Task: estimate the GGA-PBEsol result for the (11-20) facet of ordered InAs0.5P0.5 (P3m1, No. 156) (8.4 Å film).
Answer: E_surf 0.53 J/m²

Task: estimate the GGA-PBE result for the (0 1 0) facet of PtCuSn2 (Pnnm, No. 58) (7.0 Å film) (remark: doubtful: it includes the strain energy of another functional's geometry).
Answer: E_surf 0.95 J/m²

Task: estimate the DFT-LDA result for ordered In0.8Ga0.2Sb (Imm2, No. 44).
Answer: volume 32.5 A^3/atom

Task: estimate the GGA-PBEsol result for the (1 0 0) facet of tetragonal SnP (7.6 Å film).
Answer: vacuum work function 4.65 eV

Q: What does GGA-PBEsol give for AlB2-type MoB2?
A: The N(E) within ~0.2 eV of E_F is 0.482 states/eV per atom and the average electron speed at the Fermi level is 6.539 10⁵ m/s.

Task: estimate the PET-OMat-S (machine-learned potential) result for the (100) surface of Y2Ni2Ge (Immm) (8.2 Å film).
Answer: E_surf 1.26 J/m²

Task: estimate the GGA-PBE result for the (010) surface of Ta2O5 (Pmmn) (6.6 Å film).
Answer: ionization potential (IP) 5.60 eV

Task: estimate the GGA-PBE result for the (10-10) facet of VMoO2 (P-3m1, No. 164) (4.7 Å film) (remark: doubtful: the cells may differ in a second way, such as a distortion that only some of them made, so their differences needn't come from the stated change).
Answer: N(E) within ~0.2 eV of E_F 0.419 states/eV per atom

Task: estimate the PET-OMat-S (machine-learned potential) result for the (1 1 0) facet of chalcopyrite ZnSnSb2 (4.4 Å film).
Answer: E_surf 0.38 J/m²

Q: What does GGA-PBEsol give for Ga3AsP2 (Cmc2_1, No. 36)?
A: The volume is 20.9 A^3/atom.

Q: What does DFT-LDA give for the (100) surface of tetragonal Fe2As (P4/nmm) (7.3 Å film)?
A: The total magnetic moment per atom is 1.52 Bohr magnetons per atom.

Q: What does PBE+D3(BJ) give for a Nb-on-Ir substitution (Nb_{Ir}) in CdI2-type IrTe2 (16.7% Nb)?
A: The c is 5.466 Å, the ⟨d⟩ from the doped site to its 6 NNs is 2.812 Å and the volumetric strain based on volume per atom is 1.888 %.

Task: estimate the MACE-MPA-0 (machine-learned potential) result for In6PNAs2Sb2 (P1, No. 1).
Answer: compression modulus 55 GPa

Task: estimate the LAK result for a slab model of the (0001) surface of Lu2O3 (about 12 Å thick, with S for the outermost O).
Answer: electron affinity χ 4.82 eV

Q: What does GGA-PBEsol give for LiBiO3 (R-3c, No. 167)?
A: The volume is 12.0 A^3/atom.

Task: estimate the GGA-PBEsol result for In3Ga3As5P (Cm, No. 8).
Answer: enthalpy of formation -0.22 eV per atom

Q: What does GGA-PBEsol give for YScIn2N4 (C2/m, No. 12)?
A: The enthalpy of formation is -0.90 eV per atom.

Q: What does DFT-LDA give for CoIr (P4/mmm)?
A: The total magnetic moment per atom is 0.32 Bohr magnetons per atom.

Q: What does GGA-PBEsol give for a neutral Cl monovacancy (V_{Cl}) in La2CCl (R-3m, No. 166) (28-atom cell)?
A: The N(E) within ~0.4 eV of E_F is 0.467 states/eV per atom.

Task: estimate the MS2 result for the (1 0 0) facet of CeRh2P2 (P4/nmm, No. 129) (4.1 Å film).
Answer: N(E) within ~0.2 eV of E_F 0.987 states/eV per atom

Q: What does PBEsol+D3 give for a sheet of InGaS2 (P-3m1) (1 layer) (remark: doubtful)?
A: The electron affinity χ is 3.99 eV.

When CdSe (hexagonal, P63mc) is measured, the electron affinity is 4.95 eV.
Q: What does HSE06@PBE give for the (10-10) facet of wurtzite CdSe (P6_3mc, No. 186) (3.7 Å film)?
A: The electron affinity χ is 3.59 eV.

Q: What does DFT-LDA give for In5GaAl2Sb8 (Imm2, No. 44)?
A: The mean separation ⟨d⟩ between indium and its 4 closest neighbors is 2.782 Å.

Task: estimate the PBE+D3(BJ) result for a 2D sheet of Hf2ZrS6 (C2/m, No. 12) (2 layers).
Answer: cleaving energy 0.41 J/m²